Calculated properties

[DFT (PBE)] Mn3Co3Sn2 (space group Amm2): volume per atom = 14 A^3/atom
[PET-OMat-S (machine-learned potential)] hexagonal MgNi4Ge (space group P-6m2, #187): volume per atom = 12 A^3/atom
[DFT (PBE)] monoclinic CrMo2Sc (space group P2/m, #10), +2% (100) biaxial strain, out-of-plane dimension fixed: electronic DOS in a window of about ±0.2 eV centered on the Fermi energy = 1.099 states/eV per atom, avg. Fermi velocity vF = 3.402 10⁵ m/s, total energy per atom referenced to zero strain = 15.11 meV/atom, average in-plane stress (tensile positive) = 7.182 GPa
[PET-OMAD-S (machine-learned potential)] rhombohedral InB3Sb4 (space group R3m, #160) (remark: without LO-TO splitting): top zone-centre optical mode = 610 cm^-1